Calculated properties

The (0 0 1) facet of La2RuN3 (Immm, orthorhombic) was studied in r2SCAN, where its work function equals 2.47 eV.

The (0 0 1) facet of Pt6B (C2/c, monoclinic) was studied in r2SCAN, where its work function equals 5.69 eV.

Within r2SCAN, the (010) surface of PdTaO4 (Cmmm) is found to have a work function of 6.12 eV.

Within r2SCAN, the (1 1 2) facet of ZrGa2Al (I4/mmm, tetragonal) is found to have a work function of 3.86 eV.

The (0 0 1) facet of hafnium diantimonide (C2/m, monoclinic) was studied in r2SCAN, where its work function equals 4.85 eV.

The (1 0 0) facet of LiTi4S8 (F-43m, cubic) was studied in r2SCAN, where its work function equals 5.32 eV.

Within r2SCAN, the (1 1 0) facet of ThAl2 (I41/amd, tetragonal) is found to have a work function of 3.91 eV.

Within r2SCAN, the (0 3 1) facet of Tm3Pt2Ga9 (Immm, orthorhombic) is found to have a work function of 3.85 eV.